Computed values

bare Si(100), with buckled dimers (p(2×2)) versus methylated amorphous SiO2 (a model of SiOCH), with 2.8 Si-CH3 and 1.4 OH per nm², initial uptake of methylsilane with no inhibitor, P_prec = 10 Pa | transition-state theory on optB88-vdW//r2SCAN+rVV10 (no better than guessing on published processes) (remark: r2SCAN+rVV10 missed its lab check on sticking probabilities; first steps on ideal surfaces, not a film's selectivity; one patch of a glass that a learned potential made; the slab may have a lower form; this approach missed its lab check on selectivity; uptake on bare Si may be too low) | log10 of the ratio of the uptake rate on bare Si to that on SiOCH at 400 °C 9.7 | log10 of the ratio of the uptake rate on bare Si to that on SiOCH at 500 °C 8.3